Calculated properties

(110)-oriented CoFe3Pt4 surface (P4/mmm, no. 123), 3.8 Å film by WC (remark: doubtful: it includes the strain energy of another functional's geometry) => surface energy 2.70 J/m2
(100)-oriented CMo3NTa surface (Imm2, no. 44), 8.5 Å film by MS-PBEl (remark: doubtful: it includes the strain energy of another functional's geometry) => surface energy 2.05 J/m2
(100)-oriented Hg2MgTe5Zn2 surface (Imm2, no. 44), 8.9 Å film by HSE06 => surface energy 0.21 J/m2
In2AlPSb2 (I-4m2), (100) surface, 6.6 Å film by LDA (remark: doubtful: it includes the strain energy of another functional's geometry) => surface energy 0.67 J/m2
(010)-oriented Rh2Ti surface (Pnma, no. 62), 8.2 Å film by PET-MAD-S 1.6 (machine-learned potential) => surface energy 2.38 J/m2
(100)-oriented Al5AsNP3 surface (Imm2, no. 44), 7.5 Å film by HSE12s (remark: doubtful: it includes the strain energy of another functional's geometry) => surface energy 0.90 J/m2
(100)-oriented Ag2BaS2Se2Sn surface (C2, no. 5), 12.3 Å film by vdW-DF-C09 (remark: doubtful: it includes the strain energy of another functional's geometry) => surface energy 0.49 J/m2
(110)-oriented AgCoZr4 surface (P4/mmm, no. 123), 6.8 Å film by HSE06 (remark: doubtful: it includes the strain energy of another functional's geometry) => surface energy 1.86 J/m2